Computed values

amorphous InGaZnO4, H atom (neighbours Zn at 1.57 Å (which has 2 O), Zn at 1.82 Å (4 O); nearest O at 2.77 and 2.91 Å) at an O vacancy holding one H (charge +1; as H on metal; the missing O was bonded to 1 Ga and 2 Zn; nearest metals Zn at 1.8 Å, Zn at 2.6 Å, Ga at 3.5 Å, Zn at 3.6 Å and Zn at 3.6 Å) / r²SCAN (remark: such values missed their lab check, which had only other elements; a learned potential made the glass; includes a lasting rearrangement of the glass) / nuclear quadrupole coupling constant C_Q of ²H 0.070 MHz / electric field gradient asymmetry parameter 0.36